DFT results

| formula | case | functional | maximum distance from Sb to its first-shell neighbors [Å] | mean transverse normal strain [%] |
|---|---|---|---|---|
| orthorhombic Sb2Se3 | +1% uniaxial deformation along [001] | HSE06+D3 | 2.965 | -0.327 |